Crystal, Space group, System, Theory, Remark, Result
AlN in the NaCl (B1) structure containing 8.33% beryllium and 8.33% germanium on the metal sites, -, "σ = 0, single SQS configuration, Al40Be4Ge4N48", r2SCAN+rVV10, not checked against measurements, a-axis length 4.034 angstrom
tantalum(IV) carbide, No. 225, "interstitial argon atom (Ar_i), lowest-energy Ar defect, Ar replaces C by kick-out, CN = 6 C + 6 Ta, off-lattice displacement of host C", r2SCAN, "rough, from a coarse k-mesh", V_rel 24.5 Å³
4H-carborundum, -, "iodine atom occupying a carbon lattice site (IC), 4H, hexagonal C site, charge state +3", HSE06 (partly with r2SCAN force constants) + T-matrix, "not checked against measurements; the defect's scattering is probably a little low; a charged defect's resonance can depend on the cell's size; from a small supercell, whose images affect the defect strongly", "lowest resonance frequency of phonon scattering from scattering phase shifts, sharp and broad resonances alike 4.0 THz"
restructured clean β-Si3N4(0001) after a surface hydrogen uptake of 12.0 atoms nm⁻², -, 1.50 nm² supercell, r2SCAN+rVV10, "a rebuilt layer, which a real surface needn't reach", mean net atomic charge (Bader) of added H with 1 N neighbors 0.39 e; mean H-N bond distance for added H coordinated to 1 N 1.012 angstrom
N on O's site near the interface of amorphous HfO2 on amorphous InGa3Zn2O8, -, "0.1 Å into the amorphous InGa3Zn2O8 from interface 1, at a site bonded to 2 Hf + 1 In", HISS, one site in one model; a metastable level in HSE06; includes a wider rearrangement of the stack; not converged with the cell's size; the same calculation in HSE06 missed its lab check, 0/-1 trap level above the valence band edge of amorphous InGa3Zn2O8 2.75 eV
F-terminated amorphous HfO2 (6.7 F nm⁻²), -, "Cl atom (bonded to H, and to Hf of the surface; donating an H bond to F) of intact adsorbed HCl, surface coverage 0.84 nm⁻²", r2SCAN ΔSCF on r2SCAN+rVV10 geometries, "not checked against measurements; one small patch, and a learned potential made the glass; the surface is metastable, as it has a lower form; at best metastable, as a reacted form is lower", Cl 2p3/2 binding energy shift relative to Cl bonded to H in gas-phase HCl -0.43 eV; ΔBE_initial(Cl 2p3/2) vs. Cl bonded to H in HCl(g) 1.23 eV; final-state component ΔE_final of the Cl 2p3/2 shift from Cl bonded to H in HCl gas -1.66 eV
elemental ruthenium, No. 194, "Mn_Ru + C_i defect complex, 96-site cell, d_pair = 3.34 Å, 3 host neighbors in common, CN(C–Ru) = 6", PBEsol on rescaled r2SCAN geometries, not checked against measurements; the functionals find different magnetic states, "E_bind (> 0 attractive, < 0 repulsive) 0.065 eV"
gaseous TeMe(SiH3), -, name: methyl(silyl)tellurium, binary-encounter-Bethe (BEB) theory on Hartree-Fock orbitals with an ωB97M-V threshold, this method missed its lab check, total electron ionization (EI) cross-section maximum 12.8 Å²
boundary diffusion of Ga in fcc Rh along the Σ11 (113)[1-10] symmetric tilt boundary, -, -, RPBE, the same calculation in r2SCAN missed its lab check, E_segr vs the solute in its ground-state site in bulk Rh (<0 = bound) -0.17 eV
bixbyite diindium trioxide, No. 206, "nitrogen-vacancy pair (NO–VO), total spin moment of 0 μB in the +3 charge state and 1 μB in the +2 charge state, with a metastable structure in the +2 charge state", DD-r2SCAN, one charge is never the lowest (negative U); the pair isn't bound at some charges; the host also self-traps holes; such values missed their lab check, "PL FWHM (0 K, hole capture, initial charge +2) 0.41 eV"
Fe monomer on bare GaN(10-10), -, -, transition-state theory on HSE06//r2SCAN+rVV10 with r2SCAN+rVV10's prefactor, "the same calculation in r2SCAN+rVV10 missed its lab check on barriers; the adatom is metastable, as it's lower once it enters or rearranges the surface", adatom hop rate per path along the second-easiest diffusion direction at 25 °C 1.3e-15 s⁻¹; adatom hop rate per path along the second-easiest diffusion direction at 100 °C 4.7e-10 s⁻¹; adatom hop rate per path along the second-easiest diffusion direction at 250 °C 0.0010 s⁻¹; adatom hop rate per path along the second-easiest diffusion direction at 400 °C 3.4 s⁻¹
α-cristobalite SiO2(101) surface with 4.9 single silanol groups per nm², -, "band of the torsion of OH bonded to Si (mixed with the C-C stretch of CH3 bonded to C; one mode per cell) at the reacting site after the step O-HfCl3* + tBuOH → O-HfCl2(OtBu)* + HCl (earlier: HfCl4 binds at O-H and loses Cl as HCl), 1.6 nm² surface cell", PBEsol, "not checked against measurements; the product may have lower forms; rough, from few k-points", IR intensity per cell summed over both in-plane directions 6.3 km/mol
the reaction N2H4* + CH3O* → CH3OH* + NH2NH* on Hf/N-terminated HfN(100), -, -, optB88-vdW//rev-vdW-DF2, the same calculation in rev-vdW-DF2 missed its lab check; a lower minimum lies just before the saddle; the top lies below the separated reactants or products, "ETS − EIS, with the reactants adsorbed separately as the initial state 0.66 eV"
BN, F-43m, "Mg on B's site, net spin 2 μB at charge +1 and 1 μB at charge 0", HSE06, such energies were too low in their lab check, "Eem for electron capture at q = +1 (vertical, if radiative) 5.36 eV; optical ionization energy (vertical) for hole detrapping from charge +1 0.43 eV"
"Si0.5Ge0.5(100)-(2×1) with one H on each dimer atom, then O added at 13.1 per nm²", -, "recoil ejection of H from the surface, outermost H atom with 1 H-O bond to the surface, 6.822 eV recoil along the outward surface normal, 1.22 nm² cell, 0 K, single trajectory", r2SCAN molecular dynamics, -, kinetic energy of the hydrogen atom's motion normal to the surface at 1.53 fs into the trajectory 5.55 eV; kinetic energy of the hydrogen atom's motion normal to the surface at 3.34 fs into the trajectory 2.79 eV; kinetic energy of the hydrogen atom's motion normal to the surface at 6.22 fs into the trajectory 0.72 eV; kinetic energy of the hydrogen atom's motion normal to the surface at 12.96 fs into the trajectory 0.12 eV
reaction SiH3CH3* → CH3* + SiH3* on Ni/Si-terminated NiSi(111) precovered with 1.3 iPr-amd per nm², -, "1.54 nm² cell, iPr-amd: N,N'-diisopropylacetamidinate", rev-vdW-DF2, "this method missed its lab check on clean surfaces' barriers; an adsorbed state may be short-lived; only an estimate, as no saddle converged", "forward barrier Ea,fwd, referenced to the adsorbed reactant 1.23 eV"